DFT results

r2SCAN predicts that a Ga atom (bonded to 5 O; 2.37 Å from the defect) at interstitial H (charge -1; as a hydroxyl; nearest metals Ga at 2.4 Å, Zn at 2.5 Å, Ga at 2.8 Å, In at 2.8 Å and Zn at 3.0 Å) in amorphous mixed oxide of indium, gallium and zinc in the atomic proportions 1:4:1 (remark: such values missed their lab check; a learned potential made the glass; metals trap two of the electrons, and in HSE06 such forms are almost never as stable as charge +1) has a quadrupole coupling C_Q of ⁷¹Ga of 15.4 MHz and a field-gradient asymmetry η of 0.23.
RPBE//rev-vdW-DF2 predicts that cleavage of CH3C(C)CH3* into CH3C(C)CH2* + H* on a D0₂₃ ZrAl3(110) slab terminated by Al has an activation barrier from the adsorbed reactant of 1.41 eV.